Simulation summary

HSE06 on r2SCAN geometries gives a Zn atom (neighbours O at 1.90, 1.94, 2.01 and 2.04 Å; nearest metal In at 3.08 Å; 3.99 Å from the defect) at an O vacancy holding one H (charge 0; as H on metal; the missing O was bonded to 3 In; nearest metals In at 2.3 Å, In at 2.3 Å, In at 3.0 Å, Zn at 3.2 Å and Ga at 3.2 Å) in low-density amorphous structure of InGaZnO4 at 4.75 grams per cubic centimetre (remark: not checked against measurements; a learned potential made the glass; the isotropic part lacks core polarization; this form is never the stable one in HSE06) an isotropic HFCC of ⁶⁷Zn of 3.2 MHz, a smallest-magnitude ⁶⁷Zn A-tensor principal component of 2.5 MHz, a ⁶⁷Zn hyperfine principal value (intermediate in magnitude) of 2.9 MHz and a largest-magnitude principal component of the zinc-67 hyperfine interaction of 4.2 MHz. HISS + one-dimensional multiphonon theory with HSE06 coupling gives tantalum at an interstitial site (Ta(i)) in alpha-Al2O3 (R-3c) (net spin 2 μB at charge +1 and 1 μB at charge 0) (remark: from an extrapolated curve; other routes probably dominate; such values missed their lab check badly, and real capture can be far faster) an electron trapping cross-section at 300 K, direct multiphonon mechanism, trap charge +1 before capture of 2.3e-15 cm². optB88-vdW//rev-vdW-DF2 gives the reaction Ru(CH2CHCHCH2)(PhEt)* → Ru(cyclo[C(CH2CH2)CHCHCHCHCH])(CH2CHCHCH2)* + H* on Ru(10-15) precovered with 5.9 CO per nm² (1.69 nm² cell, PhEt: ethylbenzene) (remark: the same calculation in rev-vdW-DF2 missed its lab check on clean surfaces' barriers; any barrier to entering the layer is left out) an apparent activation energy relative to the gas-phase reactant of -2.72 eV. r2SCAN+rVV10 predicts that CH3COOH/TaC(100) (clean surface) (coverage 0.78 per nm², intact) has a shortest O-Ta bond length between adsorbate and surface of 2.04 angstrom, a nearest adsorbate C–surface C bond distance of 1.55 angstrom, a maximum change in C–O bond length upon adsorption of 0.207 angstrom, a largest Δd(C-C) on adsorption of 0.016 angstrom and a maximum change in C–H bond length upon adsorption of 0.010 angstrom. HISS gives an O vacancy near the interface of Al2O3 on In0.5Ga0.5As(110) (0.3 Å into the amorphous Al2O3 from interface 1, the upper (110) face of In0.5Ga0.5As against Al2O3) (remark: one site in one model; includes a wider rearrangement of the stack; the carrier is trapped on other atoms nearby; the same calculation in HSE06 missed its lab check) a (+1/0) charge transition level above the VBM of In0.5Ga0.5As of 0.10 eV. DD-r2SCAN gives a vanadium dopant on a silicon site in 4H-SiC (P63mc) (in its lowest form at each charge) (remark: not checked against measurements) a relaxation volume of the defect with charge +1, electron chemical potential at the VBM of 2.0 Å³, a relaxation volume of the defect with charge +1, electron chemical potential at the CBM of 2.5 Å³, a strain derivative of the defect formation energy, dE_f/dε, for biaxial tension in the (001) plane, q = +1, E_F at the VBM of -95 meV/% and a formation energy change per unit tensile strain under [100] uniaxial stress, q = +1, E_F at the valence band maximum of -38 meV/%. RPBE//rev-vdW-DF2 gives SiH2Cl adsorbed on (112)-oriented, Si-terminated tetragonal MoSi2 after prior adsorption of 5.6 I atoms/nm² (1.24 nm² cell) (remark: the same calculation in rev-vdW-DF2 missed its lab check on clean surfaces; the surface itself rearranges; the layer rearranges into a higher form than its reference, and a lower one may exist; an adsorbed state may be short-lived; the search may have missed a lower arrangement of the layer) a formation energy E_f with respect to gaseous SiH4, HCl and H2 of 0.66 eV and a coverage-induced change in adsorption energy from the clean surface (positive if weaker) of 1.82 eV. HSE06-D3(BJ)//r2SCAN+rVV10 with a CCSD(T) cluster correction gives the etch step (*O)2SiF2 + HF(g) + H2O(g) → (*O)SiF3 + *OH + H2O(g) (HF breaking the Si-O back bond, with H2O as the proton's relay) on α-quartz SiO2(0001) with a surface F density of 9.7 nm⁻² (1.44 nm² cell) (remark: not checked against measurements; a state may be no true minimum) an energy of the separated products relative to the separated reactants of 0.10 eV. r2SCAN+rVV10 gives a C atom (in C8H12Pt; bonded to H and 2 C, and to N of the surface) of reacted Pt(MeCp)Me3 (split into C9H15Pt (on N and Si) and H (on N)) on clean β-Si3N4(0001) slab (coverage 0.67 per nm²) (remark: the surface is metastable, as it has a lower form; other products may be lower) a C–H bond length of 1.10 angstrom, a minimum bond distance r_min(C–C) of 1.51 angstrom, a maximum C–C bond length of 1.56 angstrom, a C–N bond length to the surface of 1.48 angstrom and a Δz above the uppermost heavy atom of the adsorbate-free surface of 1.1 angstrom. PBEsol predicts that a single W adatom on Mo(110) with 0.25 ML Mn substituted into the top layer (remark: the added element's arrangement is assumed) has a nearest-neighbor Mo distance at the saddle point of the minimum-barrier hop of 2.32 angstrom, a vertical distance above the clean surface's outermost atom at the saddle of the minimum-barrier hop of 1.80 angstrom, a QTAIM (Bader) charge at the saddle point of the lowest-barrier hop of -0.15 e and an adatom spin moment magnitude (Hirshfeld) at the lowest-barrier hopping saddle point of 0.07 μB. r²SCAN predicts that a Si dangling bond (backed by two Si and one O) near the interface of Al2O3 on Si(001) (0.6 Å into the Si from interface 1, the upper (001) face of Si against Al2O3, total charge 0, reaction: Si-H + HCl → Si-Cl + H2) (remark: one path at one site in one model; not checked against measurements) has a reaction energy for infinitely separated reactants and products of -0.24 eV. HSE06 predicts that a molybdenum dopant on a gallium site (Mo(Ga)) in GaAs (in its lowest form at each charge) has a change in defect formation energy at -1.5% volumetric strain under hydrostatic deformation, charge state +1, Fermi level at the VBM of 33 meV, a change in defect formation energy at +1.5% volumetric strain under hydrostatic deformation, charge state +1, Fermi level at the VBM of -30 meV, a strain-induced change in formation energy of the defect in charge state +1 with the Fermi level at the valence band maximum, most favourable orientation, (001) biaxial strain of -2% of 121 meV, a strain-induced change in formation energy of the defect in charge state +1 with the Fermi level at the valence band maximum, most favourable orientation, (001) biaxial strain of +2% of 85 meV, a change in defect formation energy at -1% strain under uniaxial stress along [110] for charge state +1, most favorable orientation, Fermi level at the VBM of 70 meV and a change in defect formation energy at +1% strain under uniaxial stress along [110] for charge state +1, most favorable orientation, Fermi level at the VBM of 21 meV.